Relaxed structures from a DFT study of the reaction SiH3CH3* → SiH2CH3* + H* on Si-terminated tetragonal WSi2(112) precovered with 16.9 F per nm²

They can include metastable forms and reference structures, such as a clean host or a free molecule. Learned potentials proposed many of the starting structures, and made any amorphous part.

A slab (F21Si60W24), relaxed in rev-vdW-DF2 with the first 48 atoms held:
105
Lattice="12.8777 0 0 -3.2607 9.6582 0 0 0 27.5" pbc="T T F"
Si 3.079 3.092 6
Si 9.518 3.092 6
Si -0.154 6.311 6
Si 6.285 6.311 6
Si 3.051 9.531 6
Si 9.49 9.531 6
Si 5.51 2.3 6.67
Si 11.949 2.3 6.67
Si 2.276 5.519 6.67
Si 8.715 5.519 6.67
Si -0.957 8.739 6.67
Si 5.482 8.739 6.67
W 1.479 1.485 7.322
W 7.918 1.485 7.322
W 4.685 4.705 7.322
W 11.124 4.705 7.322
W 1.451 7.924 7.322
W 7.89 7.924 7.322
Si 3.887 0.671 7.973
Si 10.326 0.671 7.973
Si 0.654 3.89 7.973
Si 7.093 3.89 7.973
Si 3.86 7.109 7.973
Si 10.299 7.109 7.973
Si 3.085 3.098 8.643
Si 9.524 3.098 8.643
Si -0.148 6.317 8.643
Si 6.29 6.317 8.643
Si 3.057 9.537 8.643
Si 9.496 9.537 8.643
W 5.493 2.283 9.294
W 11.932 2.283 9.294
W 2.26 5.503 9.294
W 8.699 5.503 9.294
W -0.973 8.722 9.294
W 5.465 8.722 9.294
Si 1.462 1.468 9.946
Si 7.901 1.468 9.946
Si 4.668 4.688 9.946
Si 11.107 4.688 9.946
Si 1.435 7.907 9.946
Si 7.874 7.907 9.946
Si 3.893 0.676 10.616
Si 10.332 0.676 10.616
Si 0.66 3.896 10.616
Si 7.099 3.896 10.616
Si 3.866 7.115 10.616
Si 10.304 7.115 10.616
W -0.162 6.293 11.226
W 3.035 9.504 11.246
W 9.477 9.515 11.242
W 3.047 3.067 11.253
W 9.502 3.088 11.279
W 6.257 6.307 11.27
Si -0.957 8.64 11.88
Si 5.438 2.244 12.027
Si 11.915 2.251 12.006
Si 8.656 5.521 11.999
Si 2.197 5.438 12.066
Si 5.449 8.694 12.061
Si 1.441 7.903 12.447
Si 7.855 1.428 12.48
Si 1.403 1.505 12.519
Si 4.625 4.702 12.477
Si 11.166 4.728 12.518
Si 7.909 7.945 12.531
W 10.333 7.087 13.127
W 10.385 0.717 13.237
W 7.084 3.955 13.188
W 3.904 0.659 13.259
W 0.639 3.878 13.275
W 3.842 7.163 13.25
Si 9.236 2.801 13.776
Si 9.14 9.127 14.245
Si -1.396 9.159 14.209
Si 5.738 5.774 14.263
Si -0.657 5.957 14.408
Si 2.489 2.335 14.515
Si 2.272 8.783 14.457
F 6.037 3.101 14.999
Si 8.381 4.926 15.042
F 9.258 6.314 15.009
F 0.492 7.003 15.002
Si 5.295 1.611 15.103
F -0.573 3.084 15.084
F 9.854 3.978 15.114
Si 1.928 4.85 15.131
F 2.912 6.184 15.094
F 6.674 7.288 15.143
Si 5.17 8.177 15.084
F 5.978 9.621 15.079
F 6.783 0.876 15.326
F 3.378 3.816 15.265
Si 11.459 1.698 15.474
F 8.787 8.575 15.74
F 5.324 5.395 15.791
F -1.197 5.515 15.873
F 2 1.925 15.996
F 2.095 8.548 16.041
F -0.346 1.161 16.526
F 10.274 2.017 16.506
F 4.748 1.705 16.592
F 7.965 4.819 16.564
F 4.754 8.107 16.61
F 1.502 4.838 16.655
